First-principles data

We ran r2SCAN on a V6CoRh(100) slab (Pm-3) and found that its surface energy is 2.95 J/m2. When the (112) surface of Fe11Rh5 (P4/mmm) is calculated with r2SCAN, the surface energy is 2.54 J/m2. We ran r²SCAN+rVV10 on a NiAuBi2(10-11) slab (P-3m1) (spin polarisation off) and found that its surface energy is 0.90 J/m2. When a KGeSb(0001) slab (P6_3mc) is calculated with r2SCAN, the surface energy is 0.42 J/m2.